[r²SCAN] Na5HgF8 (space group I-4): me* = 28.00 m₀